Compound  Space group  Theory  Calculated E_g [eV]
Cs2OsO4Cl2  P-4  DFT-HSE06  1.89